r2SCAN with semicore states predicts that an O atom (bonded to 2 In and 1 Ga at 1.80 to 2.11 Å) in amorphous indium gallium oxide with an atomic In:Ga ratio of 1:2 (defect-free, melt-quenched sample 8) (remark: such values missed their lab check; a learned potential made the glass) has a C_Q(¹⁷O) of 6.09 MHz.

PBEsol ΔSCF on r2SCAN+rVV10 geometries predicts that a Ga atom (in a molecule with no bond to the surface; bonded to 3 C) of intact adsorbed GaEt3 on bare CoSi2(111), ending in a Si-Co-Si trilayer (coverage 0.91 per nm²) (remark: not checked against measurements; at best metastable, as a reacted form is lower; a charge-transfer final state, so the main line may lie higher) has a ΔBE(Ga 2p3/2) + Φ(adsorbate-free surface), relative to Ga coordinated to 3 C in gaseous GaEt3 of -2.37 eV.

PBE0-D3(BJ)/SMD//B3LYP-D4 gives the breaking of the Si-O bond in a cluster model of SiO$_2$, Si(OSiH$_3$)$_3$-OH, by H$_3$PO$_4$ with H$_3$O⁺ participation in the aqueous phase (3 extra explicit H2O, [preassociated etchant] = 1 M, associative mechanism) (remark: this method missed its lab check; the change with temperature is unreliable) a log10 of the Eyring rate constant per bond (s⁻¹) at 80 °C and 1 M preassociated etchant of 0.9 and a log10 of the Eyring rate constant per bond (s⁻¹) at 160 °C and 1 M preassociated etchant of 1.1.

r2SCAN+rVV10 predicts that the reaction Si-N + HBr → Si-Br + H-N of one molecule with one Si-N bond in amorphous SiOCN with 11% H (modelled as Si40O40N18C10H14) (at one 1.78 Å bond picked as typical, with the attacked Si bonded to 1 O, 2 N and 1 C, and the leaving N to 3 Si at angles of 109° and 126° to the bond, before the molecule comes) (remark: the glass is a bond-switching model) has a partial charge of the attacked silicon from Bader analysis of 3.05 e and a Bader charge on the leaving N atom of -2.29 e.

PBEsol on r2SCAN geometries predicts that substitutional Al (Al$_\text{Au}$) in Au (gold) (Fm$\bar{3}$m) (remark: not checked against measurements) has a heat of solution of Al from bulk aluminum of -1.14 eV.

HSE06 hybrid DFT predicts that an Ar interstitial (Ar$_\text{i}$) in magnesium aluminate spinel (Fd$\bar{3}$m) (remark: not converged with the cell's size; a lower state may be missing; the carriers may be the host's own; a charge may not be stable; the host's gap may be too narrow; this method missed its lab check) has an ε(1+/0) − E$_v$ of 2.74 eV and an E$_c$ − ε(1+/0) of 4.44 eV.

HSE06 hybrid DFT predicts that C on O's site next to Mg on Zr's site in monoclinic ZrO2 (P21/c) (charge +1, spin 1/2, on the O site with 3 Zr at a mean 2.09 Å, about C1 symmetry, nucleus: Zr with 6 O at 2.02 to 2.33 Å and 1 C at 2.36 Å, 2.36 Å from the atom with the most spin) (remark: this charge is never the stable one; the isotropic part lacks core polarization) has a b(⁹¹Zr) (axial hf coupling, A∥ = a + 2b) of -6.78 MHz.

r2SCAN+rVV10 gives a TiN(001)/P4mm-PbZr$_{0.5}$Ti$_{0.5}$O$_3$(001)/TiN(001) capacitor under short-circuit boundary conditions (16 cation planes thick, ending in (Zr,Ti)O2 below and PbO above, ordered alloy, rock-salt TiN strained to fit the film, abrupt single-domain model, at the top electrode) (remark: this method missed its lab check; the electrode is strained by up to 5.5%; sensitive to spin; carriers spilled into the film in r2SCAN+rVV10, so barriers and fields reflect a pinned band edge, not the interface; includes any change in the interface's bonding) an effective charge-screening length l$_{eff}$ of -0.020 angstrom.

transition-state theory on RPBE with r2SCAN+rVV10's prefactor predicts that the isolated Mo adatom on Ag(111) at an A step (square microfacet) (remark: the same calculation in r2SCAN+rVV10 missed its lab check on barriers; the adatom is metastable, as it's lower once it enters or rearranges the surface; only a scale, as the barrier is under 3 kT) has a terrace diffusion hop rate per path at 25 °C of 2.6e+11 s⁻¹, a terrace diffusion hop rate per path at 100 °C of 3.5e+11 s⁻¹, a terrace diffusion hop rate per path at 250 °C of 4.9e+11 s⁻¹ and a terrace diffusion hop rate per path at 400 °C of 5.9e+11 s⁻¹.

r2SCAN meta-GGA gives an O atom (bonded to 1 Ga and 2 Zn; 3.22 Å from the defect) at an O vacancy (charge +2; the missing O was bonded to 1 Ga and 3 Zn; nearest metals Zn at 2.2 Å, Zn at 2.3 Å, Zn at 2.3 Å, Ga at 2.7 Å and Zn at 3.2 Å) in amorphous In-Ga-Zn oxide (In:Ga:Zn = 1:1:2) (remark: not checked against measurements; a learned potential made the glass; without the cell's charged background, about 0.2 eV higher per unit of positive charge; with the core hole its sign may differ) an initial-state oxygen 1s core-electron binding energy minus its mean value in the film without defects of 0.34 eV and an initial-state O 1s core-level shift (CLS) from the same atom's binding energy in the pristine structure of 0.41 eV.

PBEsol on r2SCAN geometries gives the recoil ejection of HfF5 from the surface of monoclinic HfO$_2$($\bar{1}$11), starting from the bare surface, with 2 F put in place of O at 10.7 per nm² (collective kick of the HfF$_5$ unit (shared ligands in) along the surface normal, outward, 2 Hf–F and 3 F–Hf bonds to the surface, Hf at −1.89 Å relative to the highest atom, 1.31 nm² cell, 0 K) (remark: not checked against measurements) an energy to remove a neutral HfF$_5$ fragment to infinity without any relaxation of 12.89 eV.

PBEsol ΔSCF on HSE06+D3(BJ) geometries gives an S atom (bonded to 3 Mo at 2.35 to 2.36 Å; 3.2 Å from the defect's centre; 1.5 Å into the monolayer MoS2 from the other interface) at an S vacancy (charge 0; 1.5 Å into the monolayer MoS2 from the interface) in a stack of monolayer MoS$_2$ capped with amorphous HfO$_2$ (remark: atoms' shifts narrowly missed their lab check; one small model of the interface) a ΔE$_B$(S 2p) relative to the mean defect-free monolayer MoS$_2$ line of -0.16 eV, an initial-state part of the S 2p shift (relative to the mean line inside the monolayer MoS2 without the defect) of -0.19 eV and a final-state (screening) part of the S 2p shift (relative to the mean line inside the monolayer MoS2 without the defect) of 0.03 eV.

r2SCAN+rVV10 gives a C atom (bonded to H and 2 C; one of 3 alike) of intact adsorbed pyridine on bare (111) surface of cubic bixbyite In$_2$O$_3$ (coverage = 0.56/nm2) a d(C–H) of 1.08 angstrom, a d$_{min}$(C–C) of 1.38 angstrom, a d$_{max}$(C–C) of 1.39 angstrom and a height above the topmost non-hydrogen atom of the adsorbate-free surface of 2.2 angstrom.

PBE0-D3(BJ)//ωB97X-D3(BJ) gives the gas-phase protolysis Ru(C2H5)Cp(CO)2 + PH3 → Ru(C2H5)(PH2)(CO)2 + CpH (remark: the same calculation in ωB97M-V missed its lab check on transition metals' reaction enthalpies) a Δ$_r$H(298 K) of 154.4 kJ mol⁻¹.

r2SCAN+rVV10 on r2SCAN geometries predicts that (110) cleavage of BaSnO$_3$ (barium stannate) (Pm$\bar{3}$m) (cubic perovskite, a cut that splits one atomic plane's atoms between the two sides, O outermost on both sides) (remark: not checked against measurements; may depend on the slab's thickness) has a relaxed work of separation W$_{sep}$ in the 1×1 surface cell (both surfaces combined) of 3.33 J/m².

r2SCAN+rVV10 predicts that the band of the Si-O stretch of OH bonded to Si (the lower in wavenumber of 2 such; 2 modes per cell) at the reacting site after the step O-H* + Mo(NMe2)4 → O-Mo(NMe2)3* + HNMe2 on α-cristobalite SiO$_2$(101) surface with 4.9 single silanol groups per nm² (in-plane cell area of 1.6 nm²) (remark: such values missed their lab check in r2SCAN+rVV10; the product may have lower forms) has a lowest harmonic normal-mode frequency within the band of 907 cm⁻¹, a harmonic wavenumber of the highest mode in the band of 912 cm⁻¹, a vibrational wavenumber (harmonic, probing field normal to the surface) of 912 cm⁻¹ and an IR frequency in the harmonic approximation, with the E-field along the surface of 907 cm⁻¹.

ωB97M-V/SMD//B3LYP-D4 gives the reaction HF + Si(OH)$_3$(Si(GeH$_3$)$_2$(SiH$_3$)) → SiF(OH)$_3$ + SiH(GeH$_3$)$_2$(SiH$_3$) in aqueous solution (non-ionized species at 1 mol·L⁻¹ in pure water, solvent not modeled explicitly) (remark: checked against only a few measurements; the continuum hydrates HF too weakly) a free-energy change ΔG from reactants to products at 25 °C of -148.7 kJ mol⁻¹ and an electronic reaction energy ΔE of -132.9 kJ mol⁻¹.

r2SCAN meta-GGA gives Mg_Pt at the unstable stacking fault along the 1/6[11$\bar{2}$] slip path on (111) in Pt (platinum) (Fm$\bar{3}$m) a Bader charge of Mg at the site nearest the fault plane of 1.66 e, a nearest-neighbour distance of Mg at the site closest to the fault plane of 2.747 angstrom, a Bader charge of Mg far from the fault of 1.66 e, a Mg nearest-neighbour distance far from the fault plane of 2.758 angstrom and a V$_{rel}$ (far from the fault) of -0.6 Å3.

LAK on r2SCAN geometries predicts that AlP (F-43m) with C on 3.12% of the P sites (7.6×10²⁰ cm⁻³) (periodic array of neutral dopants, at the undoped r2SCAN lattice, no spin-orbit coupling) (remark: not checked against measurements) has an ε$_v$ − ε$_F$ for the undoped host with a jellium background at matched hole concentration of 0.128 eV.

HSE06 hybrid DFT predicts that Ge at the Zn position (Ge$_\text{Zn}$) in zincblende zinc sulphide (F$\bar{4}$3m) (overall spin moment 1 μB when the defect charge is +1, 0 μB when it is 0) (remark: such energies were too low in their lab check) has a vertical emission energy for radiative capture of an electron by the defect in charge state +1 of 1.02 eV, a vertical optical ionization energy, electron to the conduction band, initial charge state 0 of 2.28 eV, a vertical emission energy for radiative hole capture at charge state 0 of 1.09 eV and a vertical absorption energy for exciting a valence band electron to the defect at charge +1 of 2.35 eV.

r2SCAN+rVV10 with HSE06 band edges gives Na on Sb's site in stibnite Sb2S3 (Pnma) (on the 4c site with 6 S neighbours at a mean 2.84 Å) (remark: a lower state may be missing) an ε(0/2-) − E$_v$ of 0.54 eV and an E$_c$ − ε(0/2-) of 1.29 eV.

ωB97X-D3(BJ) gives the gas-phase ligand exchange NiCl2 + SiH2Cl2 → NiHCl + SiHCl3 a bond length r(Ni–Cl) (reactant 1, reacting bond) of 2.07 angstrom, a Mayer bond order (MBO) of the reactive Ni–Cl bond in the first reactant of 1.15, a Hirshfeld partial charge on the Ni atom of the first reactant of 0.41 e, an internuclear distance of the reacting Si–H bond in the second reactant of 1.47 angstrom, a MBO(Si–H) for the reacting bond in the second reactant of 0.94 and a q$_{Hirshfeld}$(Si) in reactant 2 of 0.35 e.

HSE06 (partly with r2SCAN force constants) + T-matrix and Boltzmann transport gives C at the O position (C$_\text{O}$) in beta-gallium(III) oxide (threefold O site, two Ga_tet neighbors, charge -1, 1 unpaired spin, free-carrier scattering neglected, 1e20 cm⁻³ defects) (remark: the same calculation in r2SCAN missed its lab check on dopants that give free carriers; leaves out scattering by the defect's spin or reorientation; the longest shear waves are probably too slow) an average phonon-defect relaxation rate 1/τ at 1 THz, mass mismatch only of 0.00023 ns⁻¹.

rev-vdW-DF2 gives monolayer SnS2 on a polar monolayer of α-In2Se3-type In2Te3 (2×2 on √3×√3 cells, rotated by 30°, the polar layer strained to fit, the polar layer's dipole towards SnS2, which lies on its fourfold side) (remark: not checked against measurements; rough, as the gap is nearly or fully closed) a V(top vacuum) − V(bottom vacuum) of -0.002 V.